Calculations on a tetragonal MgF2(100)/orthorhombic Ag2SO4(111) junction with r²SCAN+rVV10 with HSE06 band edges yield a VBO (MgF2 − Ag2SO4) of -4.17 eV and a CBO (MgF2 − Ag2SO4) of 2.30 eV.